First-principles data

At the r²SCAN+D3(BJ) level, a Ru_Ge center in tetragonal germanium disulfide (#137) (1 in 8) shows a unit-cell edge length a of 3.477 Å, a unit cell dimension c of 10.85 Å, an avg. dopant–NN distance (4 neighbors) of 2.211 Å and a relative change in volume per atom of -0.843 %. According to HSE06+D3, monoclinic Cd3MgO6Sn2 (#6) has a unit-cell edge length a of 6.604 Å, a unit-cell edge length b of 3.328 Å and a unit cell dimension c of 8.632 Å. According to DFT-r2SCAN, Hg substituting for Ga (site 2 of 2) in CaGa4O7 (C2/c) (1 in 8) has a unit-cell edge length a of 13.17 Å, a unit-cell edge length b of 9.202 Å, a unit cell dimension c of 5.699 Å, an avg. dopant–NN distance (4 neighbors) of 2.186 Å and a relative change in volume per atom of 2.635 %. According to DFT-r2SCAN, Si substituting for Ge (5-fold site) in Na2Cu3Ge4O12 (P-1) (1 in 8) (remark: not the ground state; doubtful: the cells may differ in a second way, such as a distortion that only some of them made, so their differences needn't come from the stated change) has a unit-cell edge length a of 5.458 Å, a unit-cell edge length b of 6.239 Å, a unit cell dimension c of 7.665 Å, an avg. dopant–NN distance (5 neighbors) of 1.920 Å and a relative change in volume per atom of -1.208 %. At the DFT-r2SCAN level, a Te_P center in tetragonal Al2BiP (#122) (1 in 8) shows a unit-cell edge length a of 5.983 Å, a unit cell dimension c of 11.70 Å, an avg. dopant–NN distance (4 neighbors) of 2.718 Å and a relative change in volume per atom of 2.290 %. At the DFT-r2SCAN level, a Cd_Pd center in orthorhombic Ba2PdSr (#71) (20% Cd) shows a unit-cell edge length a of 4.717 Å, a unit-cell edge length b of 6.244 Å, a unit cell dimension c of 13.79 Å, an avg. dopant–NN distance (6 neighbors) of 3.346 Å and a relative change in volume per atom of 3.670 %. According to DFT-r2SCAN, Ir substituting for Rh in LiRhGa2 (Fm-3m) (1 in 8) has a unit-cell edge length a of 6.009 Å, an avg. dopant–NN distance (8 neighbors) of 2.612 Å and a relative change in volume per atom of 0.107 %. At the DFT-r2SCAN level, Ag substituting for Ir in Y2IrRh (Fm-3m) (1 in 8) shows a unit-cell edge length a of 6.855 Å, an avg. dopant–NN distance (8 neighbors) of 3.034 Å and a relative change in volume per atom of 1.059 %. At the DFT-r2SCAN level, hexagonal LaMgSn (#194) shows a unit-cell edge length a of 4.978 Å and a unit cell dimension c of 7.793 Å. At the DFT-r2SCAN level, trigonal C2CrMo (#164) shows a unit-cell edge length a of 5.663 Å and a unit cell dimension c of 5.451 Å. At the DFT-r2SCAN level, Si substituting for Ga (site 2 of 3) in In3Ga3As2Sb4 (Cm) (11.1% Si) shows a unit-cell edge length a of 14.37 Å, a unit-cell edge length b of 4.414 Å, a unit cell dimension c of 12.42 Å, an avg. dopant–NN distance (4 neighbors) of 2.523 Å and a relative change in volume per atom of 0.269 %. At the DFT-r2SCAN level, monoclinic IrRu (#8) shows a unit-cell edge length a of 16.57 Å, a unit-cell edge length b of 2.719 Å and a unit cell dimension c of 6.400 Å. According to DFT-r2SCAN, Hf2Mo2C3 (P-1) has a unit-cell edge length a of 3.181 Å, a unit-cell edge length b of 5.428 Å and a unit cell dimension c of 5.581 Å. According to DFT-r2SCAN, tetragonal Al2Se4Te (#87) has a unit-cell edge length a of 7.688 Å and a unit cell dimension c of 6.365 Å. According to DFT-r2SCAN, a Cl_Te center (next to 5 Ba and 1 Ca) in orthorhombic ordered Ba0.75Ca0.25Te (#65) (1 in 16) has a unit-cell edge length a of 9.701 Å, a unit-cell edge length b of 13.83 Å, a unit cell dimension c of 4.836 Å, an avg. dopant–NN distance (6 neighbors) of 3.485 Å and a relative change in volume per atom of -1.462 %. According to DFT-r2SCAN, Y5Ru4Ga (P4/mmm) has a unit-cell edge length a of 3.429 Å, a unit cell dimension c of 17.20 Å, a mass density of 7.545 g cm⁻³, a mean NN distance of 2.938 Å and a smallest interatomic separation of 2.899 Å. At the DFT-r2SCAN level, tetragonal Ca4NPd2 (#139) shows a unit-cell edge length a of 4.711 Å and a unit cell dimension c of 14.71 Å. At the DFT-r2SCAN level, a Mn_Ti center in orthorhombic lanthanum titanium trioxide (1 in 8) shows a unit-cell edge length a of 5.620 Å, a unit-cell edge length b of 7.950 Å, a unit cell dimension c of 5.590 Å, an avg. dopant–NN distance (6 neighbors) of 2.124 Å and a relative change in volume per atom of 1.661 %. According to DFT-PBEsol, rhombohedral CaO4Pu (#166) has a unit-cell edge length a of 3.836 Å, a unit cell dimension c of 17.31 Å, a mass density of 7.862 g cm⁻³, a mean NN distance of 2.124 Å and a smallest interatomic separation of 1.942 Å. According to DFT-r2SCAN, tetragonal HfN3Y2 (#139) has a unit-cell edge length a of 3.371 Å and a unit cell dimension c of 14.23 Å. According to DFT-r2SCAN, Sb substituting for Se in Ge4SeTe3 (Pm) (1 in 4) has a unit-cell edge length a of 4.408 Å, a unit-cell edge length b of 8.196 Å, a unit cell dimension c of 6.033 Å, an avg. dopant–NN distance (3 neighbors) of 2.754 Å and a relative change in volume per atom of 0.367 %. According to DFT-HSE06, tetragonal HgMg2S4Zn (#121) has a unit-cell edge length a of 5.693 Å, a unit cell dimension c of 11.20 Å, a mass density of 4.052 g cm⁻³, a mean NN distance of 2.405 Å and a smallest interatomic separation of 2.357 Å. At the DFT-r2SCAN level, TaNbO5 (C2) shows a unit-cell edge length a of 12.83 Å, a unit-cell edge length b of 4.880 Å, a unit cell dimension c of 5.554 Å and a ∠(a, c) of the conventional cell of 104.1 deg. At the DFT-r2SCAN level, Mg2Ni3In3 (P63/mcm) shows a unit-cell edge length a of 7.493 Å and a unit cell dimension c of 5.473 Å.